With r2SCAN, we obtain for La4RhSn4 (space group C2/m) a magnetic moment of 0.00 μB/atom.

With r2SCAN, we obtain for hexagonal Sc$_3$Hf$_2$Sn$_3$ (space group P6$_3$/mcm, no. 193) a magnetic moment of 0.00 μB/atom.

Calculations on PaAl3 (space group Pm-3m) with r2SCAN yield a magnetic moment of 0.00 μB/atom.

With r2SCAN+rVV10, we obtain for tetradymite Bi$_2$Te$_2$S a magnetic moment of 0.00 μB/atom.